r2SCAN meta-GGA predicts that Sc2CoGa (space group Amm2) (remark: the magnetic order is undecided) has a total magnetic moment per atom of 0.16 Bohr magnetons per atom.

rev-vdW-DF2 predicts that Pm$_{4}$C$_{2}$O (space group R$\bar{3}$m) has a ρ of 7.20 g/cm3, a ΔE vs. competing phases of 0 meV/atom and a N(E$_{F}$) of 0.38 per eV per atom.

When BN (zincblende, F-43m) is measured, the density is 3.45 g/cm³ (298 K). r²SCAN+D4 predicts that BN (space group Fmm2) has a ρ of 2.29 g/cm3 and a ΔE vs. competing phases of -1225 meV/atom.

r²SCAN+rVV10 predicts that Cs$_{2}$RbIn$_{2}$AlSe$_{6}$ (space group I4/mcm) has a cell volume per atom of 30.9 Å³/atom.

r2SCAN meta-GGA gives TaW$_{2}$MoTcO$_{15}$ (space group P$\bar{1}$) a cell volume per atom of 14.4 Å³/atom.

r2SCAN meta-GGA predicts that Rb$_{2}$NbO$_{3}$ (space group C2/m) has a formation energy from the elements of -2.27 eV atom⁻¹.

the study of doping limits (r²SCAN+rVV10, against HSE06's band edges) gives Sr$_{8}$ON$_{4}$ (space group F$\bar{4}$3m) an n-type doping limit (E$_{CBM}$ − E$_{F}$) of 0.79 eV and a p-type doping limit above the VBM of 0.66 eV.

r²SCAN+rVV10 predicts that TiSnO$_{4}$ (space group P2/c) has a cell volume per atom of 10.9 Å³/atom.

r²SCAN+U predicts that Ac$_{4}$Co$_{3}$MoO$_{12}$ (space group P2$_{1}$/c) has a bulk modulus B of 124 GPa.

r²SCAN+rVV10 predicts that Ba$_{2}$SnSe$_{3}$F$_{2}$ (space group Pnma) has a bulk modulus B of 43 GPa.

Experimentally, Co2Mn3O8 (orthorhombic, Pmn21) has a density of 5.13 g/cm³. r²SCAN+U gives Co$_{2}$Mn$_{3}$O$_{8}$ (space group P4$_{3}$32) a ρ of 4.97 g/cm3 and a ΔE vs. competing phases of 23 meV/atom.

r2SCAN meta-GGA gives Ir$_{9}$HgGa$_{8}$ (space group P4/nmm) a formation energy from the elements of -0.34 eV atom⁻¹.